Computed values

crystal & case & method & remark & result \\
\hline
Si$_{0.5}$Ge$_{0.5}$(100)-(2×1), with one H on each dimer atom & etch step (*Si)2GeF2 + HF(g) → (*Si)GeF3 + *SiH (HF breaking the Ge-Si back bond; once the site has reacted with 1 HF), initial bond lengths at one Ge site: Ge–F 1.74 and 1.76 Å, Ge–Si 2.39 and 2.39 Å, cell area 1.22 nm² & ωB97M-V//r²SCAN+rVV10 with a CCSD(T) cluster correction & not checked against measurements; one random arrangement of the alloy & E$_{ads}$ before reaction (negative = bound) -0.41 eV; reaction energy relative to the separated reactants -0.27 eV \\
otherwise H-covered Si(001)-2×1 with rebonded SB steps & reaction GeH3SiH3(g) → GeH2SiH3* + H* (dissociative adsorption) at two neighbouring rebonded atoms at a step's foot (bare Si and bare Si), 4.73 nm² cell & rev-vdW-DF2//r²SCAN+rVV10 & not checked against measurements & E$_{ads}$ before reaction (negative = bound) -0.67 eV; reaction energy from separated reactants to product -2.71 eV \\
clean GaN(10-10) & reaction Hf(NMe2)4 → Hf(NMe2)3* + NMe2* (dissociative adsorption), lateral cell area of 0.99 nm² & r²SCAN+rVV10 & not checked against measurements & E$_{ads}$ before reaction (negative = bound) -4.74 eV; energy of reaction from isolated reactants to product, at the best site identified -4.87 eV \\
otherwise H-terminated 4H-SiC(0001) with bilayer steps & reaction SiCl2(g) → SiCl2* (addition to dangling bonds; one Si atom bonds to the bare site) at a bare C atom at a step's edge, H on an adjacent C, 2.62 nm² surface cell & r²SCAN+rVV10 & not checked against measurements & E$_{ads}$ before reaction (negative = bound) -0.36 eV; reaction energy from separated reactants to product -1.79 eV \\
β-Si3N4(0001) with 6.0 OH and 6.0 NH per nm² & etch step (*N)2(*NH)Si(OH) + HF(g) → (*N)(*NH)SiF(OH) + *NH (HF breaking the Si-N back bond (to *N), with a neighbouring group of the surface as the proton's relay), 1.50 nm² cell & RPBE//r²SCAN+rVV10 & not checked against measurements; the surface is metastable, as it has a lower form & adsorption energy E$_{ads}$ before reaction (negative = exothermic) -0.27 eV; product energy relative to the separated reactants 0.85 eV; ΔE$_{r}$ for the best of the sites examined (separated reactants to product) 0.01 eV \\
OH-terminated α-cristobalite SiO$_{2}$(101), 4.9 single SiOH/nm² & reaction O-Zr(C5H5)(NMe2)2* + H → O-Zr(C5H5)(NMe2)* + HNMe2 (ligand's removal by a hydrogen atom; following O-H* + ZrCp(NMe2)3 → O-Zr(C5H5)(NMe2)2* + HNMe2; the grafted Zr is bonded to one O of the surface), lateral cell area of 1.63 nm² & r²SCAN+rVV10 & not checked against measurements; the surface has already gained unpaired spins & E$_{ads}$ before reaction (negative = bound) -0.60 eV \\
clean (110) facet of rutile-structured TiO$_{2}$ & etch step CF4(g) → CF3 (on 1 O and 1 Ti) + F (on 1 Ti) (CF4 breaking its C-F bond), A = 1.15 nm² per surface cell & RPBE//r²SCAN+rVV10 & not checked against measurements; sensitive to the slab's thickness & E$_{ads}$ before reaction (negative = bound) 0.29 eV; reaction energy relative to the separated reactants -0.67 eV \\
non-crystalline Ta$_{2}$O$_{5}$ with 4.7 surface OH per nm² & reaction O-H* + TiCl4 → O-TiCl3* + HCl (first ligand exchange), lateral cell area of 1.27 nm² & rev-vdW-DF2//r²SCAN+rVV10 & not checked against measurements; one patch of a glass that a learned potential made & E$_{ads}$ before reaction (negative = bound) -0.99 eV; reaction energy after desorption of the gaseous product, relative to the separated reactants -0.56 eV; reaction energy from separated reactants to separated products, best site found -0.76 eV; reaction energy from separated reactants to adsorbed products, before desorption -1.00 eV; product desorption energy 0.43 eV \\
bare monoclinic HfO2(001) & etch step COF2(g) → COF (on 1 Hf and 1 O) + F (on 2 Hf) (COF2 breaking its C-F bond), 1.06 nm² cell & r²SCAN+rVV10 & not checked against measurements; the surface is metastable, as it has a lower form & E$_{ads}$ before reaction (negative = bound) -0.93 eV; reaction energy relative to the separated reactants -3.68 eV \\
m-ZrO$_{2}$(-111) surface hydroxylated with 4.5 bridge-bonded OH per nm² & reaction (O)2Zr(NEtMe)2* + H2O → (O)2Zr(NEtMe)(OH)* + HNEtMe (co-reactant's ligand exchange; following O-H* + Zr(NEtMe)4 → O-Zr(NEtMe)3* + HNEtMe and then O-H* + O-Zr(NEtMe)3* → (O)2Zr(NEtMe)2* + HNEtMe; the grafted Zr is bonded to four O of the surface), lateral cell area of 1.33 nm² & r²SCAN+rVV10 & not checked against measurements; the reference surface relaxed to a lower form & E$_{ads}$ before reaction (negative = bound) -1.43 eV; reaction energy after desorption of the gaseous product, relative to the separated reactants 0.66 eV; reaction energy from separated reactants to separated products, best site found -0.44 eV; reaction energy from separated reactants to adsorbed products, before desorption -1.32 eV; product desorption energy 1.98 eV \\
clean GaAs(001) beta2(2x4) & reaction Zn(CH3)2(g) → ZnCH3* + CH3* (dissociative adsorption) at the two atoms of one dimer (bare As and bare As), top dimer, 2.55 nm² surface cell & r²SCAN+rVV10 & not checked against measurements & E$_{ads}$ before reaction (negative = bound) -0.49 eV; reaction energy from separated reactants to product -0.75 eV \\
(2×1) structure of the clean Si$_{0.25}$Ge$_{0.75}$(001) surface & reaction PH3(g) → PH2* + H* (dissociative adsorption) at the two atoms of one dimer (bare Si and bare Si), lateral cell area of 2.51 nm² & HSE06-D3(BJ)//r²SCAN+rVV10 & not checked against measurements; one random arrangement of the alloy & E$_{ads}$ before reaction (negative = bound) -1.39 eV; reaction energy from separated reactants to product -2.34 eV \\